Calculated properties

[transition-state theory on r²SCAN+rVV10] hydroxylated monoclinic ZrO2(-111), with 4.5 bridging OH per nm², reaction Ru(acac)2(CO)2 → Ru(acac)2(CO)* + CO (Ru(acac)2(CO)2 = bis(acetylacetonato)dicarbonylruthenium), 1.33 nm² cell, gas at 10 Pa (remark: this method missed its lab check on sticking probabilities; crowded by its periodic images; includes a rearrangement of the surface; the adsorbed molecule has a nearly broken bond; with estimated vibrations): log10 of the net rate per site in s⁻¹ at 150 °C, for this reaction in the absence of competing ones = -19.3, log10 of the net rate per site in s⁻¹ at 250 °C, for this reaction in the absence of competing ones = -13.0, log10 of the net rate per site in s⁻¹ at 350 °C, for this reaction in the absence of competing ones = -9.7, log10 of the net rate per site in s⁻¹ at 450 °C, for this reaction in the absence of competing ones = -8.7
[transition-state theory on rev-vdW-DF2//r²SCAN+rVV10] pristine Ru(0001), reaction C6H9* + H2O → BuCCH + OH* at a full inhibitor layer of 1-hexyne (bound by BuCCH → C6H9* + ½ H2; 6.3 per nm²), supercell area 1.57 nm², p_gas = 10 Pa (remark: r2SCAN+rVV10 missed its lab check on layers' densities and losses; a higher saddle may lie on the way; a lower path may exist; other bonds change too; the loss may only thin the layer): log10 of the net rate per site in s⁻¹ at 150 °C, for this reaction in the absence of competing ones = -16.5, log10 of the net rate per site in s⁻¹ at 250 °C, for this reaction in the absence of competing ones = -11.6, log10 of the net rate per site in s⁻¹ at 350 °C, for this reaction in the absence of competing ones = -8.7, log10 of the net rate per site in s⁻¹ at 450 °C, for this reaction in the absence of competing ones = -7.2
[transition-state theory on optB88-vdW//r²SCAN+rVV10] pristine Cu(110), reaction HfCl4 → HfCl3* + Cl* at a full inhibitor layer of (dimethylamino)trimethylsilane (bound by SiMe3(NMe2) → SiC5H14N* + ½ H2; 1.9 per nm²), supercell area 1.08 nm², p_gas = 10 Pa (remark: not checked against measurements; a product has no bond to the surface, and might desorb; from a constrained structure, not a true saddle; the inhibitors move aside, over an unknown barrier; the product can fall back, so it assumes a further step that takes 1 s; with estimated vibrations): log10 of the net rate per site in s⁻¹ at 150 °C, for this reaction in the absence of competing ones = -1.8, log10 of the net rate per site in s⁻¹ at 250 °C, for this reaction in the absence of competing ones = -3.8, log10 of the net rate per site in s⁻¹ at 350 °C, for this reaction in the absence of competing ones = -5.2
[transition-state theory on HSE06-D3(BJ)//r²SCAN+rVV10] methyl-terminated amorphous SiO2 with residual OH (2.8 Si-CH3 and 1.4 OH per nm²), a model of SiOCH, reaction O-[C3H9Si]* + NiCp2 → O-Ni(C5H5)* + [C3H9Si]C5H5 (NiCp2 = bis(cyclopentadienyl)nickel) at a full inhibitor layer of (dimethylamino)trimethylsilane (bound by SiMe3(NMe2) + H* → SiC3H9* + C2H7N; 0.7 per nm²), supercell area 1.45 nm², p_gas = 10 Pa (remark: not checked against measurements; an unconfirmed saddle; its electronic state is in doubt; one patch of a glass that a learned potential made; the separated products may be too high; the slab may have a lower form; with estimated vibrations): log10 of the net rate per site in s⁻¹ at 150 °C, for this reaction in the absence of competing ones = -28.0, log10 of the net rate per site in s⁻¹ at 250 °C, for this reaction in the absence of competing ones = -22.7, log10 of the net rate per site in s⁻¹ at 350 °C, for this reaction in the absence of competing ones = -19.0
[transition-state theory on HSE06-D3(BJ)//r²SCAN+rVV10] amorphous HfO2 with 6.7 OH per 100 Å² of surface, reaction O-H* + HfCp(NMe2)3 → O-Hf(C5H5)(NMe2)2* + HNMe2 (HfCp(NMe2)3 = (cyclopentadienyl)tris(dimethylamido)hafnium) at a full inhibitor layer of trimethoxy(phenyl)silane (bound by SiPh(OMe)3 + H* → SiC8H11O2* + CH4O; 2.5 per nm²), less one molecule per cell,, supercell area 1.19 nm², p_gas = 10 Pa (remark: not checked against measurements; a surface atom is drawn up, over an unknown barrier; an unconfirmed saddle; one patch of a glass that a learned potential made; the reference layer relaxed to a lower form; the top may be a constrained point on the way into the layer; with estimated vibrations): log10 of the net rate per site in s⁻¹ at 150 °C, for this reaction in the absence of competing ones = -9.3, log10 of the net rate per site in s⁻¹ at 250 °C, for this reaction in the absence of competing ones = -8.4, log10 of the net rate per site in s⁻¹ at 350 °C, for this reaction in the absence of competing ones = -7.8
[transition-state theory on ωB97M-V//r²SCAN+rVV10] amorphous Si3N4 with 4.3 NH2 and 4.3 NH per nm², carrying the product of N-H* + Ru(cymene)(chd) → N-Ru(cymene)(chd·H)*, reaction Ru(cymene)(chd·H)* + H2 → Ru(chd·H)(H2)* + cymene (with the co-reactant's H-H bond parted), supercell area 1.16 nm², p_gas = 10 Pa (remark: not checked against measurements; a lower path may exist; crowded by its periodic images; its edge-sharing tetrahedra may be unusually reactive; one patch of a glass that a learned potential made; the reference surface relaxed to a lower form; the saddle covers only part of the step; the slab has a lower form; the surface rearranged as it relaxed; with estimated vibrations): log10 of the net rate per site in s⁻¹ at 150 °C, for this reaction in the absence of competing ones = -6.4, log10 of the net rate per site in s⁻¹ at 250 °C, for this reaction in the absence of competing ones = -4.7, log10 of the net rate per site in s⁻¹ at 350 °C, for this reaction in the absence of competing ones = -3.5, log10 of the net rate per site in s⁻¹ at 450 °C, for this reaction in the absence of competing ones = -2.6
[transition-state theory on r²SCAN+rVV10] pristine W(110), reaction Ta(NtBu)(NMe2)3 → Ta(NtBu)(NMe2)2* + NMe2* (Ta(NtBu)(NMe2)3 = (tert-butylimido)tris(dimethylamido)tantalum) at a full inhibitor layer of aniline (bound by aniline → C6H6N* + ½ H2; 2.7 per nm²), less one molecule per cell,, supercell area 1.48 nm², p_gas = 10 Pa (remark: not checked against measurements; its electronic state is in doubt; the product can fall back, so it assumes a further step that takes 1 s; with estimated vibrations): log10 of the net rate per site in s⁻¹ at 150 °C, for this reaction in the absence of competing ones = -6.0, log10 of the net rate per site in s⁻¹ at 250 °C, for this reaction in the absence of competing ones = -8.5, log10 of the net rate per site in s⁻¹ at 350 °C, for this reaction in the absence of competing ones = -10.2
[transition-state theory on rev-vdW-DF2//r²SCAN+rVV10] bare TiN(100), reaction [C4H9S]* + RuCpEt(CO)2 → [C4H9S]Ru(C5H5)Et(CO)* + CO (RuCpEt(CO)2 = dicarbonyl(cyclopentadienyl)(ethyl)ruthenium) at a full inhibitor layer of butanethiol (bound by BuSH → C4H9S* + ½ H2; 5.6 per nm²), 1.78 nm² cell, gas at 10 Pa (remark: not checked against measurements; from a constrained structure, not a true saddle; its electronic state is in doubt; the final products' energy is unknown; the reference layer relaxed to a lower form; with estimated vibrations): log10 of the net rate per site in s⁻¹ at 150 °C, for this reaction in the absence of competing ones = -65.4, log10 of the net rate per site in s⁻¹ at 250 °C, for this reaction in the absence of competing ones = -53.3, log10 of the net rate per site in s⁻¹ at 350 °C, for this reaction in the absence of competing ones = -45.1